bare (111) face of platinum, reaction Ru(acac)3 → Ru(acac)2* + acac* (Ru(acac)3 = tris(acetylacetonato)ruthenium), cell footprint 1.67 nm² | optB88-vdW//r2SCAN+rVV10 (remark: r2SCAN+rVV10 missed its lab check on barriers; a higher saddle may lie on the way; its electronic state is in doubt; the adsorbed molecule has a nearly broken bond; the saddle may be that of another motion) | activation energy from the adsorbed state 0.94 eV
bare (10-10) face of ruthenium, reaction Ru(EtCp)2 → C14H17Ru* + H* (by C-H scission; Ru(EtCp)2 = bis(ethylcyclopentadienyl)ruthenium) at a full inhibitor layer of aniline (bound by aniline → C6H6N* + ½ H2; 3.3 per nm²), less one molecule per cell,, cell footprint 0.92 nm² | r2SCAN+rVV10 (remark: r2SCAN+rVV10's magnetism here may be an artefact) | C–H distance of the forming or breaking bond in the activated complex 1.51 Å | H–Ru distance of the forming or breaking bond in the activated complex 1.64 Å | C–Ru distance of the forming or breaking bond in the activated complex 2.45 Å